DFT results

According to HSE, a N atom occupying a Si lattice site in cubic BaSi2 (6.25% N doping) has a calculated gap between the highest occupied and lowest unoccupied levels of 0.000 eV.